DFT results

* Fe2SbCl8 (C2/m): r2SCAN+U+rVV10 formation enthalpy -0.95 eV atom⁻¹
* ordered Rb0.5Li0.5InI4 (P-3): r2SCAN+rVV10 formation enthalpy -0.93 eV atom⁻¹
* PbNiPuO6 (P-31c): r2SCAN+U formation enthalpy -1.70 eV atom⁻¹
* RbLuNiS3 (P21/m): r2SCAN+rVV10 formation enthalpy -1.52 eV atom⁻¹
* Sr2CaAl9 (R-3m): r2SCAN meta-GGA formation enthalpy -0.23 eV atom⁻¹
* AgTi6S12 (C2/m): r2SCAN meta-GGA formation enthalpy -1.42 eV atom⁻¹
* Pd2Pt8Ga (C2/m): r2SCAN meta-GGA formation enthalpy -0.18 eV atom⁻¹
* Ca5Zn2Sn (I4/mcm): r2SCAN meta-GGA formation enthalpy -0.41 eV atom⁻¹